{"formula": "IrNiFe2Ag3", "sg": "Cm, #8", "xc": "HSE06", "computed E_g [eV]": 0.00}